Simulation summary

Compound  Symmetry  Theory  Result
ordered Hf$_{0.5}$Ti$_{0.5}$N  C2/m  r²SCAN  average distance from Hf to its 6 nearest neighbors 2.205 Å
Fe$_{2}$PtNi  P4/mmm  PET-OMat-S (machine-learned potential)  shear modulus (VRH average) 89.96 GPa; Young's modulus E in the Hill approximation 230.1 GPa; elastic stiffness c11 224.5 GPa; elastic stiffness c12 135.1 GPa; elastic stiffness c13 136.8 GPa; elastic stiffness c33 310.2 GPa